| Formula | Symmetry | Case | observed | Theory | Remark | Calculated E_gap [eV] |
|---|---|---|---|---|---|---|
| (0001)-oriented ZnMg4Ca2 surface | R-3m | d_slab = 7.4 Å | - | vdW-DF2 | - | 0.0 |
| (1 1 0)-oriented InZn2Sc3 surface | P4/mmm | d_slab = 11.7 Å | - | DFT-LDA | - | 0.0 |
| (1 0 0)-oriented MoTa5 surface | C2/m | d_slab = 19.6 Å | - | r²SCAN+SOC | - | 0.0 |
| In3ZrHf2 | - | (010) film, ~13 Å thick ({110} of the parent tetragonal lattice) | - | DFT (PBEsol) | - | 0.0 |
| Cd4ZnSTe4 | R3m | (11-20) surface, 6.6 Å film | - | DFT-LDA | - | 1.6 |
| (11-20)-oriented CdS surface | R3m | d_slab = 4.1 Å | bulk CdS (hexagonal (greenockite)): band gap = 2.42 eV (direct) | HSEsol | - | 3.2 |
| WMoSe2Te2 | C2/m | sheet, 2 layers | - | DFT-LDA | - | 0.8 |
| Al5NAs3Sb | Cm | - | - | r2SCAN meta-GGA | - | 0.0 |
| (0 0 1)-oriented UNa4O5 surface | I4/m | d_slab = 9.2 Å | - | PBEsol+U | - | 2.8 |
| (1 0 0)-oriented SnRh2Fe surface | I4/mmm | d_slab = 8.2 Å | - | HSE03 | - | 0.0 |
| BaGaGeH | P3m1 | (11-20) surface, 8.6 Å film | - | HSE06 hybrid DFT | - | 1.0 |
| (11-20)-oriented PdMg3 surface | P63/mmc | d_slab = 9.2 Å | - | HSE06 hybrid DFT | - | 0.0 |
| γ-H4NBr | - | - | - | HSE06+D3 | - | 5.7 |
| SnSi3O8 | P-4m2 | - | - | revPBE0 | - | 6.3 |
| (1 0 0)-oriented Nb4TaSi3 surface | I4/mcm | d_slab = 10.0 Å | - | r²SCAN+SOC | - | 0.0 |
| (11-20)-oriented ZnNiBa2 surface | R3m | d_slab = 4.3 Å | - | r²SCAN+rVV10 | - | 0.0 |
| (1 0 0)-oriented Mo2ZrB4 surface | Immm | d_slab = 7.8 Å | - | HSE06 hybrid DFT | - | 0.0 |
| HgK2SeTe | P21/m | - | - | HSE06 hybrid DFT | - | 1.5 |
| Sn3Zr2S5Se5 | Cm | sheet, 2-layer slab | - | HSE06+D3(BJ) | - | 0.8 |
| Pd2La2O5 | P42/m | - | - | r2SCAN meta-GGA | - | 1.5 |
| Al3Pd2Hf3 | P-62m | - | - | r2SCAN meta-GGA | - | 0.0 |
| (1 0 1)-oriented TlNaO2 surface | I41/amd | d_slab = 12.8 Å | - | r²SCAN+rVV10 | - | 1.2 |
| (11-20)-oriented TlAgO2 surface | R-3m | d_slab = 8.6 Å | - | DFT (PBEsol) | doubtful: the gap is so narrow that the bands may be crossed or inverted | 0.1 |
| (1 1 0)-oriented NbTi8 surface | I4/mmm | d_slab = 18.4 Å | - | DFT (PBEsol) | - | 0.0 |